Calculated properties

r2SCAN+D3(BJ)-ATM gives a V_N (q = 0) center (next to 2 Hf and 4 Sc) in MgSc6HfN8 (C2/m) (48 atoms per supercell, pure elements as reference) an energy of formation of 4.2 eV.

PBEsol predicts that a neutral Ti vacancy (site 5 of 5) in WTi5C4Si2 (P3m1) (48-atom cell, from the pure elements) has an energy of formation of 6.8 eV.

MACE-MPA-0 (machine-learned potential) predicts that a neutral Hf vacancy (6-fold site) in Hf3Co4Si4 (Immm) (33-atom cell, from the pure elements) has an energy of formation of 3.8 eV.

HSE06 gives a V_Cu (q = 0) center (site 1 of 4) in RhPt2Cu8 (C2/m) (33 atoms per supercell, pure elements as reference) (remark: doubtful: it includes the strain energy of another functional's geometry) an energy of formation of 1.3 eV.

r²SCAN gives a Ga_Ti (q = 0) center (site 1 of 2) in Ti6GaSi (P-6m2) (24 atoms per supercell, pure elements as reference) an energy of formation of 0.0 eV.

r²SCAN gives a neutral Ar interstitial in PtCuPS2 (Cmc21) (30-atom cell, from the pure elements) an energy of formation of 5.0 eV.

HSE06 gives a Mn_i (q = 0) center in MnPd5As (P4/mmm) (28 atoms per supercell, pure elements as reference) (remark: doubtful: it includes the strain energy of another functional's geometry) an energy of formation of -0.3 eV.

LDA gives a neutral vanadium antisite on the gallium site in VCuGa2 (P4/mmm) (32 atoms per supercell, pure elements as reference) (remark: doubtful: it includes the strain energy of another functional's geometry) an energy of formation of 0.6 eV.

PBEsol gives a neutral Ta vacancy in TaRu3 (P63/mmc) (24-atom cell, Ru-rich) an energy of formation of 3.3 eV.

PBEsol gives a V_Nb (q = 0) center in CaTiNbIr2 (I-4m2) (25 atoms per supercell, pure elements as reference) an energy of formation of 3.1 eV.

PBEsol+D3(BJ) predicts that a V_P (q = 0) center (site 1 of 2) in KNaMg2P2 (P4mm) (24 atoms per supercell, pure elements as reference) (remark: doubtful: it includes the strain energy of another functional's geometry) has an energy of formation of 3.5 eV.

r²SCAN predicts that a Si_C (q = 0) center in SnSi4CGe4 (I-4m2) (50 atoms per supercell, pure elements as reference) has an energy of formation of -2.7 eV.

r2SCAN+rVV10 predicts that a neutral Si vacancy in SnGe6Si (Cm) (32-atom cell, from the pure elements) has an energy of formation of 1.6 eV.

r2SCAN+D3(BJ) gives a V_Sn (q = 0) center (next to 6 Se) in Ti2Sn2SSe7 (P1) (36 atoms per supercell, pure elements as reference) (remark: doubtful: it includes the strain energy of another functional's geometry) an energy of formation of 2.6 eV.

MACE-MPA-0+D3(BJ) (machine-learned potential) predicts that a Se_S (q = 0) center in In3Se2S (C2/m) (36 atoms per supercell, pure elements as reference) has an energy of formation of 0.2 eV.

LDA gives a V_P (q = 0) center (next to 3 Al and 1 In) in InAl5P6 (C222) (24 atoms per supercell, pure elements as reference) (remark: doubtful: it includes the strain energy of another functional's geometry) an energy of formation of 3.7 eV.

HSE06 gives a Cd_Hg (q = 0) center (site 2 of 3) in Cd2Hg3STe4 (Cm) (30 atoms per supercell, pure elements as reference) an energy of formation of -0.7 eV.

PBEsol gives a V_Rh (q = 0) center (site 1 of 3) in Sr2Rh4InAs3 (P-4m2) (30 atoms per supercell, pure elements as reference) an energy of formation of 1.2 eV.

r2SCAN+SOC predicts that a neutral Ba vacancy in BaSrRhGe (R3m) (28-atom cell, from the pure elements) (remark: doubtful: it includes the strain energy of another functional's geometry) has an energy of formation of 2.0 eV.

PBEsol predicts that a V_Ra (q = 0) center in RaSr2F6 (I4/mmm) (36 atoms per supercell, pure elements as reference) has an energy of formation of 12.8 eV.

vdW-DF-cx predicts that a neutral Ga vacancy (9-fold site) in Ag6InGa8 (R-3) (30-atom cell, from the pure elements) (remark: doubtful: it includes the strain energy of another functional's geometry) has an energy of formation of 0.5 eV.

r²SCAN gives a V_Al (q = 0) center (site 1 of 2) in Ga2Al2BAs5 (Cm) (30 atoms per supercell, pure elements as reference) an energy of formation of 3.9 eV.

MS-PBEl gives a Nb_Mo (q = 0) center in Hf2NbMo3 (R-3m) (24 atoms per supercell, pure elements as reference) (remark: doubtful: it includes the strain energy of another functional's geometry) an energy of formation of 0.3 eV.

PBEsol predicts that a neutral C vacancy in Si11C (P-4m2) (48-atom cell, Si-rich) has an energy of formation of 1.9 eV.